compound & system & theory & remark & stable charge state at the VBM of 4H-SiC [e] & stable charge q for a Fermi energy at the 4H-SiC conduction-band edge [e] \\
\hline
O vacancy with added H and F near the interface of SiO2 on the polar faces of 4H-SiC & depth 0.9 Å from interface 1 into amorphous SiO₂, 4H-SiC Si face (0001) & r2SCAN & one site in one model; shallow levels aren't counted; its depth differs with its charge & 2 & 0.00 \\